{"compound": "VSb4", "space_group": "C2/c", "method": "PBEsol+SOC", "magnetic moment [μB/atom]": 0.14}
{"compound": "tetragonal Al3 Cr1", "space_group": "I4/mmm", "method": "AM05", "remark": "not the ground state", "magnetic moment [μB/atom]": 0.25}
{"compound": "ZrFe4Pd", "space_group": "F-43m", "method": "GGA-PBEsol", "magnetic moment [μB/atom]": 1.33}
{"compound": "Pt4Pd6LiNi", "space_group": "I4/mmm", "method": "r2SCAN+rVV10", "magnetic moment [μB/atom]": 0.34}